Calculated properties

BaPbSn (P3m1) | r²SCAN | r2SCAN gap without the coupling 0.15 eV